With r²SCAN, we obtain for the 119Sn Mössbauer spectrum of Cu2Sn (space group P4/nmm) a tin isomer shift referenced to SnO$_{2}$ or CaSnO$_{3}$ of 1.99 mm/s, a tin quadrupole splitting Δ of 0.43 mm/s, a tin electric field gradient (V$_{zz}$) of -5.15 ×10²¹ V/m² and a tin electric field gradient (EFG) asymmetry parameter of 0.00.

With r²SCAN, we obtain for tetragonal Nb-Mo-Au compound Nb$_{5}$Mo$_{4}$Au (space group #123) a Re(ε) at 633 nm of -8.5 and an imaginary dielectric function ε$_{2}$(633 nm) of 28.